Calculated properties

| Compound | System | Theory | Remark | Result |
|---|---|---|---|---|
| bare W(110) | reaction HfCl4 → HfCl3* + Cl* at a full inhibitor layer of ethanethiol (bound by EtSH → C2H5S* + ½ H2; 6.1 per nm²), 1.48 nm² cell | r2SCAN+rVV10 | not checked against measurements; an unconfirmed saddle; other bonds change too; the inhibitors move aside, over an unknown barrier | transition-state level, with the zero of energy at the separated reactants -0.87 eV; shift of the transition-state energy by the inhibitor, inhibited less uninhibited surface, each at its best site 2.15 eV |
| glassy SiO2 of low density | reaction Si-O + HF → Si-F + H-O of one molecule with one Si-O bond, representative scissile bond of 1.62 Å, attacked Si center 4-fold coordinated by O, departing O 2-fold by Si with a bond angle of 125° | r2SCAN+rVV10 | barely checked against measurements; the glass is a bond-switching model; probably about 0.2 eV too low, to judge by coupled cluster on molecules; the attacked bond doesn't fully break | barrier height ΔE‡ relative to the infinitely separated molecule and glass 0.91 eV; reaction barrier measured from the molecule's most stable state beside the bond 1.07 eV |
| hydroxylated (-111) surface of monoclinic ZrO2, with 4.5 bridging OH groups per nm² | reaction MoOF4 → MoOF3* + F*, 1.33 nm² surface unit cell | HSE06-D3(BJ)//r2SCAN+rVV10 | r2SCAN+rVV10 missed its lab check on barriers | transition-state level, with the zero of energy at the separated reactants -1.62 eV |
| non-crystalline SiBCN with 8 atom % H (represented by Si28B24N54C8H10) | reaction Si-N + H2O → Si-OH + H-N of one molecule with one Si-N bond, minimum from a search over such bonds | r2SCAN+rVV10 | barely checked against measurements; the glass is a bond-switching model; this glass's gap and easiest reactions may be those of defects; probably about 0.2 eV too low, to judge by coupled cluster on molecules; the molecule may have easier ways to react | barrier height ΔE‡ relative to the infinitely separated molecule and glass -0.65 eV |